Calculated properties

Fe4Ba3O9 (space group Cm) by r2SCAN+U -> mass density 4.51 g/cm³